MgCd3S2Se2 (space group R3m), -1% biaxial strain in the (0001) plane
functional: r2SCAN+SOC
strain energy per atom: 1.809 meV per atom
average in-plane stress (tensile positive): -1.398 GPa

Ba4SbICl4 (space group Cm), +1.5% uniaxial strain along [010], other dimensions held
functional: GGA-PBEsol
strain energy per atom: 0.970 meV per atom
uniaxial stress σ (positive in tension): 0.553 GPa

MgCdSe2 (space group P-4m2), +1.5% biaxial strain in the (100) plane
functional: PET-OMat-S (machine-learned potential)
strain energy per atom: 2.863 meV per atom
average in-plane stress (tensile positive): 1.080 GPa

Cd4Zn3S5Te2 (space group R3m), +0.5% biaxial strain in the (0001) plane
functional: r²SCAN
strain energy per atom: 0.382 meV per atom
average in-plane stress (tensile positive): 0.477 GPa

damiaoite (PtIn2), +2.4% biaxial strain in the (111) plane
functional: GGA-PBEsol
remark: doubtful
strain energy per atom: 10.07 meV per atom

Pb5SnS2Te4 (space group Pm), -3.6% biaxial strain in the (100) plane, other dimensions held
functional: r2SCAN+rVV10
strain energy per atom: 28.10 meV per atom
average in-plane stress (tensile positive): -4.580 GPa

In2Si2O7 (space group C2/m), -1% uniaxial strain along [001]
functional: r2SCAN+D3(BJ)
strain energy per atom: 0.573 meV per atom
uniaxial stress σ (positive in tension): -1.528 GPa

RbLiCd3O4 (space group Cm), -0.5% uniaxial strain along [010]
functional: r²SCAN
strain energy per atom: 0.085 meV per atom
uniaxial stress σ (positive in tension): -0.361 GPa

InAu2Sb (space group R-3m), +2.4% uniaxial strain along [1-100]
functional: HSEsol
remark: doubtful
strain energy per atom: -1.093 meV per atom

GaAlN2 (space group P-4m2), +1.6% biaxial strain in the (001) plane
functional: r²SCAN
strain energy per atom: 4.529 meV per atom
average in-plane stress (tensile positive): 4.196 GPa

ZnS (space group P63mc), +2% biaxial strain in the (0001) plane
functional: Stillinger-Weber (force field)
strain energy per atom: 4.565 meV per atom
average in-plane stress (tensile positive): 1.882 GPa

MgSbO2F (space group P2_1/m), -1% uniaxial strain along [001]
functional: BEEF-vdW
strain energy per atom: 0.358 meV per atom
uniaxial stress σ (positive in tension): -0.730 GPa

In4Se5S (space group Cm), +2.4% uniaxial strain along [010], other dimensions held
functional: PET-OMat-S+D3(BJ) (machine-learned potential)
strain energy per atom: 4.023 meV per atom
uniaxial stress σ (positive in tension): 2.122 GPa

ZnHgSe2 (space group Cm), +2% uniaxial strain along [001], other dimensions held
functional: MACE-MPA-0 (machine-learned potential)
strain energy per atom: 2.382 meV per atom
uniaxial stress σ (positive in tension): 1.392 GPa

zinc-blende CdSe (space group F-43m), -3% uniaxial strain along [111]
functional: Stillinger-Weber (force field)
strain energy per atom: 6.931 meV per atom
uniaxial stress σ (positive in tension): -2.651 GPa

Cs2TlCl3 (space group Immm), +1.5% biaxial strain in the (001) plane
functional: GGA-PBEsol
strain energy per atom: 1.350 meV per atom
average in-plane stress (tensile positive): 0.375 GPa

Pd3Ag (space group Pm-3m), -1.5% biaxial strain in the (001) plane
functional: EAM (force field)
strain energy per atom: 2.912 meV per atom
average in-plane stress (tensile positive): -2.138 GPa

Cu3Au-type MnNi3, -1% uniaxial strain along [110]
functional: PET-OMat-S (machine-learned potential)
strain energy per atom: 0.893 meV per atom
uniaxial stress σ (positive in tension): -2.581 GPa

Au2CuSn (space group R3m), -1% biaxial strain in the (10-10) plane
functional: vdW-DF-cx
remark: doubtful
strain energy per atom: 0.808 meV per atom

CdCN2 (space group R-3m), +1.6% biaxial strain in the (11-20) plane, other dimensions held
functional: SevenNet-l3i5+D3(BJ) (machine-learned potential)
strain energy per atom: 5.028 meV per atom
average in-plane stress (tensile positive): 3.622 GPa

CsKRb2Mg4P4 (space group I4mm), +2% biaxial strain in the (100) plane, other dimensions held
functional: MACE-MPA-0+D3(BJ) (machine-learned potential)
strain energy per atom: 5.231 meV per atom
average in-plane stress (tensile positive): 1.530 GPa

9R-BaRuO3 (space group R-3m), -0.8% uniaxial strain along [0001]
functional: PET-MAD-S 1.6 (machine-learned potential)
strain energy per atom: 0.458 meV per atom
uniaxial stress σ (positive in tension): -1.358 GPa

Zn4SeSPo2 (space group I-4), +3% uniaxial strain along [110], other dimensions held
functional: PBEsol+D3
strain energy per atom: 6.269 meV per atom
uniaxial stress σ (positive in tension): 2.553 GPa

Mg3ZnO4 (space group Cmmm), -2% biaxial strain in the (001) plane
functional: GGA-PBEsol
strain energy per atom: 9.230 meV per atom
average in-plane stress (tensile positive): -7.803 GPa

In3AlAs2Sb2 (space group Cmm2), +0.5% uniaxial strain along [010]
functional: SevenNet-l3i5 (machine-learned potential)
strain energy per atom: 0.122 meV per atom
uniaxial stress σ (positive in tension): 0.255 GPa

CaBi (space group P6_3/mmc), +1.6% biaxial strain in the (0001) plane, other dimensions held
functional: r2SCAN+SOC
remark: doubtful
strain energy per atom: 4.589 meV per atom

Fr2NaGaCl5F (space group I4mm), +3.6% shear strain between [110] and [001]
functional: r²SCAN
strain energy per atom: 1.894 meV per atom
tangential stress: 0.638 GPa

Hf2TiN2 (space group R-3m), +2.25% shear strain between [0001] and [1-100]
functional: PET-OMAD-S (machine-learned potential)
strain energy per atom: 2.496 meV per atom
tangential stress: 2.814 GPa

HfTiSi2S8 (space group I-4m2), -2.25% uniaxial strain along [100]
functional: rev-vdW-DF2
strain energy per atom: 4.777 meV per atom
uniaxial stress σ (positive in tension): -3.409 GPa

chalcopyrite LiInTe2, +2.4% biaxial strain in the (110) plane, other dimensions held
functional: GGA-PBEsol
strain energy per atom: 6.800 meV per atom
average in-plane stress (tensile positive): 1.336 GPa

2-MnP4, +1% biaxial strain in the (010) plane
functional: r²SCAN
strain energy per atom: 3.464 meV per atom
average in-plane stress (tensile positive): 3.740 GPa

MgHg2S3 (space group Cc), +1.2% uniaxial strain along [010]
functional: GGA-PBEsol
strain energy per atom: 0.509 meV per atom
uniaxial stress σ (positive in tension): 0.561 GPa